First-principles data

Calculations on C7H8N2O4S (P-1) with r2SCAN+rVV10 yield a closest H–N contact distance of 1.02 Å, a closest C–H contact distance of 1.08 Å, a closest O–N contact distance of 1.23 Å, a shortest C–C bond length of 1.39 Å and a closest O–S contact distance of 1.44 Å.